ωB97M-V//r2SCAN+rVV10 gives AlMe2Cl adsorbed on bare monoclinic WO3(001) (adsorbed as the whole molecule, 0.92 per square nanometre) (remark: not checked against measurements; counts from the monomer, though the vapour can be largely dimers; at best metastable, as a reacted form is lower in r2SCAN+rVV10) an electronic adsorption energy ΔE_ads, exothermic negative of -1.66 eV.